formula & symmetry & system & method & remark & result \\
\hline
Ga$_2$Ti$_4$N$_3$ & R-3m, #166 & - & DFT-r2SCAN & - & crystallographic density D$_x$ 5.72 g/cm3; atomization energy per atom 5.76 eV atom⁻¹; N(E$_F$) 0.327 per eV per atom \\
LiInSeS & C2/m, #12 & (001) slab & r2SCAN+rVV10 & - & ionisation energy I at the semilocal level 6.55 eV; semilocal electron affinity χ = E$_{vac}$ − E$_C$ 4.50 eV \\
LaP$_2$O$_2$N$_3$ & P2$_1$/c, #14 & - & DFT-r2SCAN & - & cell volume per atom 13 Å³/atom \\
BaSiP$_2$ & C2/c, #15 & - & DFT-r2SCAN & - & crystallographic density D$_x$ 3.80 g/cm3; signed distance to the hull of all other phases (positive above) -16 meV/atom; atomization energy per atom 4.25 eV atom⁻¹ \\
MnP-type MoAs & - & - & DFT-HSE06 & - & calculated VBM–CBM gap 0.0 eV \\
Y$_3$Mg$_2$AlSi$_2$O$_{12}$ & I4$_1$/acd, #142 & - & DFT-HSE06 & - & calculated VBM–CBM gap 5.7 eV \\
SmNb$_3$O$_9$ & Pna2$_1$, #33 & ion: O, by: vacancy, directions: 1 & r2SCAN (on a learned potential's structures, which DFT didn't relax again where its forces were small, with any size correction from that potential's own relaxations) & - & diffusion barrier of oxygen vacancies along the easiest route 0.45 eV \\
K$_3$Sc$_4$Te$_8$ & R-3m, #166 & (0001) slab, different surface termination & r2SCAN+rVV10 & - & specific surface energy 0.7 J m-2 \\
WGaB & Cmcm, #63 & (010) slab & DFT-r2SCAN & - & electron work function 4.0 eV \\
NbMoO$_4$ & P2/c, #13 & - & DFT-r2SCAN & - & highest magnetic moment on any atom 1.47 Bohr magnetons; saturation magnetisation μ_0M_s 0.00 T; lowest energy among non-FM spin configurations, referenced to FM -157.4 meV per magnetic atom \\
Si$_{15}$C$_{17}$ & P-42m, #111 & (110) slab & DFT-r2SCAN & may be polar & specific surface energy 3.0 J m-2 \\
2H-NbTe2 & P63/mmc & - & r2SCAN+rVV10 & - & exfoliation energy 22.1 meV/Å^2; exfoliation energy E$_{exf}$ (dispersion term omitted) 4 meV/Å^2 \\